compound, space group, case, lab value, method, remark, specific surface energy [J m⁻²]
lautite (CuAsS), Pnma, "(010) surface, 5.7 Å film", -, PBE, -, 0.37
In4AlP3Sb2(11-20) slab, R3m, 6.4 Å film, -, r2SCAN, doubtful: it includes the strain energy of another functional's geometry, 0.61
Fe2CoNi(110) slab, Pmmm, 7.9 Å film, -, SevenNet-0 (machine-learned potential), -, 1.74
corundum-type indium oxide(0001) slab, -, 9.8 Å film, -, PBEsol, doubtful: it includes the strain energy of another functional's geometry, 1.10
fluorite-type platinum dialuminide(110) slab, Fm-3m, 12.6 Å film, -, r2SCAN, doubtful: it includes the strain energy of another functional's geometry, 1.44
rhombohedral BiAlO3(11-20) slab, -, 5.4 Å film, -, r2SCAN, -, 0.94
beta-LiPb(110) slab, -, 14.9 Å film, -, MACE-MPA-0 (machine-learned potential), -, 0.40
GeS (germanium monosulfide), R3m, "(11-20) surface, 5.6 Å film", -, PBEsol, -, 0.42
Ti2PBr(11-20) slab, P-6m2, 6.7 Å film, -, vdW-DF2, doubtful: it includes the strain energy of another functional's geometry, 0.93
HfPtSi(001) slab, Pnma, 11.2 Å film, -, vdW-DF2, doubtful: it includes the strain energy of another functional's geometry, 1.83
PbSn4Te5(110) slab, I4/mmm, 12.9 Å film, -, PBEsol, doubtful: it includes the strain energy of another functional's geometry, 0.18
Co3Al8(100) slab, C2/m, 12.1 Å film, -, PBEsol, doubtful: it includes the strain energy of another functional's geometry, 1.16
MnS2, Pa-3, "(001) surface, 11.0 Å film", -, PBE, -, 0.80
Ga2CS(11-20) slab, R3m, 7.0 Å film, -, PET-OMAD-S (machine-learned potential), -, 1.04
wurtzite indium arsenide(10-10) slab, -, 3.8 Å film, "InAs (F-43m): surface energy = 0.43 J/m² (single crystal, (110) face, indentation)", MACE-MPA-0 (machine-learned potential), -, 0.39
CdHgSTe(11-20) slab, R3m, 4.5 Å film, -, PET-OMAD-S (machine-learned potential), -, 0.16